Mo$_4$GaSiC$_2$ in #187 by r2SCAN-L → electronic density of states near the Fermi level (within about 0.2 eV) 0.561 states/eV per atom
In$_2$AsP in #123 by BEEF-vdW → electronic density of states near the Fermi level (within about 0.2 eV) 0.639 states/eV per atom
Ca2MgRhO6 in R-3, -3.6% biaxial strain in the (0001) plane, other dimensions held by OFR2 (remark: not the ground state) → electronic density of states near the Fermi level (within about 0.2 eV) 0.681 states/eV per atom, maximum site-projected spin moment 0.000 Bohr magnetons
Sc4SbS3 in Pmm2 by LDA → electronic density of states near the Fermi level (within about 0.2 eV) 0.534 states/eV per atom
CoAg$_2$Sn$_4$ in #12, lattice fixed to that of PdAg$_2$Sn$_4$ by r²SCAN → electronic density of states near the Fermi level (within about 0.2 eV) 0.340 states/eV per atom, Hill shear modulus 31.71 GPa, isotropic Young's modulus in the Voigt–Reuss–Hill (VRH) scheme 78.22 GPa, Poisson's ratio (Hill) 0.233, longitudinal sound velocity v$_l$ (polycrystalline) 3.392 km s⁻¹, transverse acoustic velocity v$_T$ in polycrystalline form 2.001 km s⁻¹
Sb$_2$GaP$_3$ in #71 by SCAN → electronic density of states near the Fermi level (within about 0.2 eV) 0.390 states/eV per atom
Ca$_2$Ir$_4$InGe$_3$ in #115, -3.6% strain applied along the [001] axis by HISS → electronic density of states near the Fermi level (within about 0.2 eV) 0.310 states/eV per atom, elastic strain energy 6.356 meV atom⁻¹, uniaxial stress σ (positive in tension) -3.571 GPa
SmFeSn in #129 by GGA-PBEsol → electronic density of states near the Fermi level (within about 0.2 eV) 4.134 states/eV per atom, near-E$_F$ spin polarization 65.52 %, maximum site-projected spin moment 5.652 Bohr magnetons
TaTiCo3Cu in R3m, +1.6% uniaxial strain along [0001] by r²SCAN → electronic density of states near the Fermi level (within about 0.2 eV) 1.198 states/eV per atom, elastic strain energy 3.225 meV atom⁻¹, uniaxial stress σ (positive in tension) 4.896 GPa
Fe2Pd3Pt2Ni in Amm2 by LDA → electronic density of states near the Fermi level (within about 0.2 eV) 1.127 states/eV per atom, near-E$_F$ spin polarization -28.33 %, maximum site-projected spin moment 2.806 Bohr magnetons
BaPdBi$_2$ in #63 by vdW-DF-cx → electronic density of states near the Fermi level (within about 0.2 eV) 0.362 states/eV per atom
Hf$_2$FeCu in #123 by GGA-PBEsol → electronic density of states near the Fermi level (within about 0.2 eV) 0.800 states/eV per atom, average Fermi velocity 2.885 10⁵ m/s, Hill shear modulus 53.46 GPa, isotropic Young's modulus in the Voigt–Reuss–Hill (VRH) scheme 144.3 GPa, C11 240.5 GPa, C12 120.1 GPa
CoZn6Pd in P4/mmm, at 15 GPa by r²SCAN → electronic density of states near the Fermi level (within about 0.2 eV) 0.439 states/eV per atom
Pb$_3$HgSe$_4$ in #123 by LDA → electronic density of states near the Fermi level (within about 0.2 eV) 0.200 states/eV per atom
Pd$_3$Cu$_3$Au$_2$ in #65, (001)-plane biaxial strain: -1% by LAK → electronic density of states near the Fermi level (within about 0.2 eV) 0.352 states/eV per atom
TcCuF$_6$ in #148, (0001)-plane biaxial strain: -1.5% by OFR2 (remark: doubtful: the average over energy may be far from the value at the Fermi level itself, and can even change the other way) → electronic density of states near the Fermi level (within about 0.2 eV) 1.458 states/eV per atom
PdGaF$_6$ in #12 by GGA-PBEsol (remark: doubtful: the average over energy may be far from the value at the Fermi level itself, and can even change the other way) → electronic density of states near the Fermi level (within about 0.2 eV) 0.675 states/eV per atom
HfSiTe in #129, lattice fixed to that of HfSiSe by GGA-PBEsol → electronic density of states near the Fermi level (within about 0.2 eV) 0.237 states/eV per atom, Hill shear modulus 105.8 GPa, isotropic Young's modulus in the Voigt–Reuss–Hill (VRH) scheme 265.5 GPa, C11 282.8 GPa, C12 146.3 GPa, C13 134.6 GPa
PtTaF$_6$ in #12, (100)-plane biaxial strain: -3.6% by LDA → electronic density of states near the Fermi level (within about 0.2 eV) 0.469 states/eV per atom, elastic strain energy 6.940 meV atom⁻¹, mean in-plane stress (negative in compression) -2.105 GPa
Ti$_3$S$_2$Se$_4$ in #156 by r2SCAN+D3(BJ) → electronic density of states near the Fermi level (within about 0.2 eV) 0.198 states/eV per atom
Fe$_2$Co$_5$Zn in #139 by HSE → electronic density of states near the Fermi level (within about 0.2 eV) 0.225 states/eV per atom, near-E$_F$ spin polarization -1.45 %, maximum site-projected spin moment 3.211 Bohr magnetons
TaSnSe$_2$ in #194 by AM05 → electronic density of states near the Fermi level (within about 0.2 eV) 0.358 states/eV per atom
Nb$_2$Au$_3$ in #139 by r²SCAN → electronic density of states near the Fermi level (within about 0.2 eV) 0.648 states/eV per atom
Zr$_2$Ir$_2$SnAl in #187, lattice fixed to that of Zr$_2$Ir$_2$GaAl by rMGGAC → electronic density of states near the Fermi level (within about 0.2 eV) 0.640 states/eV per atom
Ti in #166, -0.8% strain applied along the [1$\bar{1}$00] axis by GGA-PBEsol → electronic density of states near the Fermi level (within about 0.2 eV) 1.233 states/eV per atom, average Fermi velocity 2.747 10⁵ m/s, elastic strain energy 0.463 meV atom⁻¹, uniaxial stress σ (positive in tension) -0.933 GPa
MnAu$_2$Sn in #225, -0.75% strain applied along the [111] axis by GGA-PBEsol → electronic density of states near the Fermi level (within about 0.2 eV) 0.316 states/eV per atom, average Fermi velocity 7.773 10⁵ m/s, near-E$_F$ spin polarization -36.45 %, maximum site-projected spin moment 3.895 Bohr magnetons, magnetocrystalline anisotropy energy (positive for an easy axis) -0.022 meV atom⁻¹, magnetocrystalline anisotropy energy density (positive for an easy axis) -0.198 MJ/m³
FeCo$_3$B$_4$ in #25 by GGA-PBEsol → electronic density of states near the Fermi level (within about 0.2 eV) 0.449 states/eV per atom, near-E$_F$ spin polarization -4.06 %, maximum site-projected spin moment 0.754 Bohr magnetons, magnetocrystalline anisotropy energy (positive for an easy axis) 0.002 meV atom⁻¹, magnetocrystalline anisotropy energy density (positive for an easy axis) 0.037 MJ/m³, m$_L$ (most magnetic element) 0.017 Bohr magnetons
PtRhNi in #156 by r²SCAN → electronic density of states near the Fermi level (within about 0.2 eV) 1.120 states/eV per atom, near-E$_F$ spin polarization -41.53 %, maximum site-projected spin moment 1.091 Bohr magnetons
Y$_2$RuZnC in #123, (100)-plane biaxial strain: -1% by r²SCAN → electronic density of states near the Fermi level (within about 0.2 eV) 0.269 states/eV per atom, elastic strain energy 4.206 meV atom⁻¹, mean in-plane stress (negative in compression) -3.638 GPa
ZnCuSn$_2$O$_6$ in #146 by GGA-PBEsol → electronic density of states near the Fermi level (within about 0.2 eV) 0.435 states/eV per atom, near-E$_F$ spin polarization -99.75 %, maximum site-projected spin moment 0.607 Bohr magnetons
CrFe₂AuN (chromium iron gold nitride) in P4/mmm by mBEEF → electronic density of states near the Fermi level (within about 0.2 eV) 0.749 states/eV per atom, near-E$_F$ spin polarization -28.14 %, maximum site-projected spin moment 3.136 Bohr magnetons
CoPdAs in #129 by HSE → electronic density of states near the Fermi level (within about 0.2 eV) 0.140 states/eV per atom